Simulation summary

Compound & Space group & Theory & Result \\
\hline
KLi2As & Pmmn, no. 59 & DFT-r2SCAN & average partial charge on potassium by Bader partitioning 0.74 e; average partial charge on lithium by Bader partitioning 0.85 e; average partial charge on arsenic by Bader partitioning -2.44 e \\
Sc5Au2Si2 & Cmce, no. 64 & DFT-r2SCAN & average partial charge on scandium by Bader partitioning 1.55 e; average partial charge on gold by Bader partitioning -1.96 e; average partial charge on silicon by Bader partitioning -1.92 e \\
TiP2O7 & P21/c & DFT-r2SCAN & average partial charge on titanium by Bader partitioning 2.48 e; average partial charge on phosphorus by Bader partitioning 3.91 e; average partial charge on oxygen by Bader partitioning -1.47 e \\
Ca2AuIn8 & P4/mmm, no. 123 & DFT-r2SCAN & average partial charge on calcium by Bader partitioning 1.30 e; average partial charge on gold by Bader partitioning -1.10 e; average partial charge on indium by Bader partitioning -0.19 e \\